Computed values

According to DFT-PBEsol, tetragonal BiCa2O6Ta (space group I4/m, tetragonal) has an average volume per atom of 14.0 Å3/atom.
According to HSE06@PBE, tetragonal HfO4Sn (space group P-4m2, tetragonal) (at 5 GPa) has a calculated band-gap energy of 3.51 eV.